rhombohedral SnHfO3 (space group No. 160), biaxial ε∥ = -3%, (0001) plane; LAK; energy relative to the unstrained cell 27.12 meV/atom; mean in-plane stress, positive in tension -9.839 GPa